{"formula": "a-SiO2 with a surface OH coverage of 4.1 per nm²", "case": "reaction [C4H9O3P]H* + MoOCl4 → [C4H9O3P]MoOCl3* + HCl at a full inhibitor layer of butylphosphonic acid (bound by BuPO3H2 + OH* → PC4H10O3* + H2O; 3.4 per nm²), less one molecule per cell,, 1.45 nm² slab cell, gas phase at 10 Pa", "xc": "transition-state theory on optB88-vdW//r²SCAN+rVV10", "remark": "not checked against measurements; from a constrained structure, not a true saddle; one patch of a glass that a learned potential made; the products lie above the transition state; the slab has a lower form; with estimated vibrations", "Arrhenius Ea of the reaction from the adsorbed state at 400 °C [eV]": 1.34, "log10 of the rate constant from the adsorbed state in s⁻¹ at 400 °C": 3.2, "log10 of the reaction probability per surface collision at 400 °C": -5.1}